DFT results

1. gaseous MoF5Cl⁺, doublet, cation of: chloropentafluoromolybdenum: ωB97X-D3(BJ) largest F–Mo–F bond angle 163 deg